DFT results

MgGa2O4 (R3m, No. 160) / evGW0 from r2SCAN / minimum vertical QP gap in eigenvalue-only self-consistent GW with fixed W (evGW0): 5.54 eV